DFT results

[PW6B95-D3(BJ)//ωB97X-D3(BJ)] pre-reactive complex in the gas-phase oxidative addition of CH4 to Rh(Me-amd)(CO) giving RhH(Me-amd)(CH3)(CO), singlet; Me-amd: N,N'-dimethylacetamidinate (remark: not checked against measurements): enthalpy relative to the separated reactants at 298 K = -49.8 kJ mol⁻¹
[PW6B95-D3(BJ)//ωB97X-D3(BJ)] the reactant complex of the gas-phase protolysis Nb(NH2)3Cl2 + NH3 → Nb(NH2)4Cl + HCl, singlet (remark: not checked against measurements): enthalpy relative to the separated reactants at 298 K = -79.2 kJ mol⁻¹
[ωB97M-V//ωB97X-D3(BJ)] product complex for the gas-phase ligand-exchange reaction W(CH3)3Cl3 + Al(CH3)3 → W(CH3)4Cl2 + Al(CH3)2Cl, spin singlet (remark: not checked against measurements): enthalpy relative to the separated reactants at 298 K = -144.3 kJ mol⁻¹
[ωB97M-V//ωB97X-D3(BJ)] reactant complex (RC) for the ligand-exchange reaction TiH2Cl2 + BH3 → TiH3Cl + BH2Cl in the gas phase, spin singlet (remark: not checked against measurements): enthalpy relative to the separated reactants at 298 K = -208.9 kJ mol⁻¹
[PW6B95-D3(BJ)//ωB97X-D3(BJ)] the reactant complex of the gas-phase protolysis ScCl3 + HBr → ScBrCl2 + HCl, singlet (remark: not checked against measurements): enthalpy relative to the separated reactants at 298 K = -54.5 kJ mol⁻¹
[PBE0-D3(BJ)//ωB97X-D3(BJ)] reactant complex (RC) for the ligand-exchange reaction SiHCl(CH3)2 + BH3 → SiH2ClCH3 + BH2CH3 in the gas phase, spin singlet (remark: not checked against measurements): enthalpy relative to the separated reactants at 298 K = -81.1 kJ mol⁻¹
[r2SCAN-D4//ωB97X-D3(BJ)] reactant complex (RC) for the ligand-exchange reaction RhCl3 + SiH2Cl2 → RhHCl2 + SiHCl3 in the gas phase, spin singlet (remark: not checked against measurements; a ground state's spin is unsure): enthalpy relative to the separated reactants at 298 K = -79.0 kJ mol⁻¹
[PW6B95-D3(BJ)//ωB97X-D3(BJ)] reactant complex of the gas-phase oxidative addition Ru(chd)(CO)2 + H2S → RuH(chd)(SH)(CO)2, singlet; chd: 1,3-cyclohexadiene (remark: not checked against measurements): enthalpy relative to the separated reactants at 298 K = -80.5 kJ mol⁻¹
[ωB97M-V//ωB97X-D3(BJ)] the reactant complex of the gas-phase insertion InCl3 + SiHCl → In(SiHCl2)Cl2, singlet (remark: not checked against measurements): enthalpy relative to the separated reactants at 298 K = -100.9 kJ mol⁻¹
[r2SCAN-D4//ωB97X-D3(BJ)] product complex of the gas-phase protolysis TaCp(CO)4 + HCOOH → Ta(HCOO)(CO)4 + CpH, spin singlet (remark: not checked against measurements): enthalpy relative to the separated reactants at 298 K = 88.5 kJ mol⁻¹
[ωB97M-V//ωB97X-D3(BJ)] intermediate in the gas-phase ligand-exchange reaction Ta(CH3O)5 + AlCl3 → Ta(CH3O)4Cl + Al(CH3O)Cl2, spin multiplicity 1, containing both the breaking and the forming bonds (remark: not checked against measurements): enthalpy relative to the separated reactants at 298 K = -210.5 kJ mol⁻¹
[ωB97M-V//ωB97X-D3(BJ)] intermediate of the gas-phase oxidative addition Ru(Me-amd)2(CO) + HI → RuH(Me-amd)2I(CO), singlet, with both the old and the new bonds; Me-amd: N,N'-dimethylacetamidinate (remark: not checked against measurements): enthalpy relative to the separated reactants at 298 K = -79.7 kJ mol⁻¹